Crystal & Space group & Case & Functional & Remark & Surface energy [J/m²] \\
\hline
Ti$_5$Ge(100) slab & Cmmm, orthorhombic & 5.8 Å thick layer & TM & doubtful: it includes the strain energy of another functional's geometry & 2.1 \\
CdHfF$_6$(001) slab & Fm-3m, cubic & 12.6 Å thick layer & HSE06 & - & 0.3 \\